First-principles data

PBEsol predicts that Cu₂GaAlOSe₃ in P1, No. 1 has a formation energy of -0.7 eV per atom.
SevenNet-l3i5 (machine-learned potential) predicts that TaNiCu₄ in F4̄3m, No. 216 has a formation energy of 0.0 eV per atom.
PET-OMat-S (machine-learned potential) predicts that NiCuAl₂ in P4/mmm, No. 123 has a lowest optical phonon at the zone centre (negative if imaginary) of 89.45 cm⁻¹.
LDA predicts that CrFe2Pd2 in I4/mmm (at 1.5 GPa) (remark: doubtful: the result may owe much to the strain of another method's geometry) has a density of states within about 0.2 eV of the Fermi level of 1.172 states/eV per atom, a spin polarisation near the Fermi level of -14.99 % and a largest spin moment on one atom of 2.335 μB.